an O vacancy near the SiO2/polar-Al0.25Ga0.75N interfaces (4.7 Å into amorphous SiO2 from interface 2 (N face, (000-1), of Al0.25Ga0.75N), site bonded to 2 Si) was studied in DFT-HSE06 (remark: one site in one model; a metastable level; its rebonding leaves an atom further out short of a bond; this method missed its lab check), where its transition level above valence band of Al0.25Ga0.75N (+2/+1) equals 2.29 eV, its transition level below conduction band of Al0.25Ga0.75N (+2/+1) equals 1.43 eV, its transition level above valence band of amorphous SiO2 (+2/+1) equals 3.13 eV, its transition level below conduction band of amorphous SiO2 (+2/+1) equals 4.34 eV, its transition level above valence band of Al0.25Ga0.75N (+1/0) equals 0.68 eV and its transition level below conduction band of Al0.25Ga0.75N (+1/0) equals 3.04 eV. an N dangling bond (backed by two Al and one Ga) with added F near the interface of Si3N4 on the polar faces of Al0.25Ga0.75N (1.0 Å into the Al0.25Ga0.75N from interface 2, the N face, (000-1), of Al0.25Ga0.75N against Si3N4) was studied in DFT-r2SCAN (remark: one site in one model; a lower structure may be missing; the passivant doesn't stay bonded at the defect; the defect moves or rebonds away from this site; its depth differs with its charge; the same calculation in HSE06 missed its lab check), where its transition level above valence band of Al0.25Ga0.75N (-1/-2) equals 1.56 eV. a V_O–H pair near the Al2O3/Al0.25Ga0.75N(0001) heterointerface (0.8 Å into amorphous Al2O3 from interface 1 (Ga face, (0001), of Al0.25Ga0.75N)) was studied in DFT-HSE06 (remark: one site in one model; a metastable level; the passivant doesn't stay bonded at the defect; a nearby site is lower; a lower state of another sort isn't counted; this method missed its lab check), where its transition level above valence band of Al0.25Ga0.75N (+3/+2) equals 2.21 eV.